Calculated properties

| formula | symmetry | method | real dielectric function ε_1(633 nm) | optical dielectric constant (imaginary part, 633 nm) |
|---|---|---|---|---|
| Nb₂NiSeS₄ | No. 63 | r2SCAN+rVV10 | 4.3 | 14 |
| half-Heusler VCoSb | - | r2SCAN | 14 | 19 |
| Y₅AgGa₄ | No. 123 | r2SCAN | -2.9 | 26 |
| HfNbCu₂Si₄ | No. 99 | r2SCAN | 4.7 | 33 |
| Zr₅ZnBi₃ | No. 193 | r2SCAN | 0.63 | 19 |
| LaAu3In7 | R-3c | r2SCAN | -12 | 29 |
| SrAu₃Ge₂ | No. 12 | r2SCAN | -4.2 | 18 |
| MgTi2Co3 | P4/mmm | r2SCAN | 13 | 23 |